First-principles data

monoclinic AuAlS2 in No. 13
functional: PBEsol
computed band gap: 0.41 eV

tetragonal AuCuHgGeS4 in No. 82, at the lattice parameters of AuCuHgSiS4
functional: HISS+SOC
computed band gap: 1.29 eV

triclinic CuAgZnSiSTe3 in No. 1, +1.6% (001) biaxial strain
functional: r2SCAN+rVV10
computed band gap: 0.52 eV

rhombohedral Hf2TaCN in No. 160, at the lattice parameters of Hf2ZrCN
functional: SCAN
computed band gap: 0.00 eV

CaLi2In in Fm-3m, on the lattice of CaAu2In
functional: HSE06
computed band gap: 0.00 eV

MnCoF6 in R-3
functional: revPBE0
remark: not the ground state
computed band gap: 3.03 eV

trigonal HfNb2S6 in No. 162
functional: r2SCAN+D3(BJ)
computed band gap: 0.00 eV

AlBN2 in R3m, at 5 GPa
functional: vdW-DF-C09
computed band gap: 2.91 eV